Computed values

Crystal	Symmetry	Case	Method	Theoretical VBM–CBM gap [eV]
FePtNi2 (110)	Pmmm	8.5 Å thick layer	DFT (r2SCAN)	0.00